{"compound": "Cu2ZnI4", "space_group": "I-42m", "system": "-1% uniaxial strain along [100]", "method": "r2SCAN", "unit-cell parameter c [angstrom]": 11.96, "ρ_calc [g/cm³]": 5.311, "mean nearest-neighbour distance [angstrom]": 2.614, "shortest I–X distance (X in the first shell) [angstrom]": 2.611, "maximum first-shell bond length around iodine [angstrom]": 2.631, "average Poisson strain [%]": 0.350}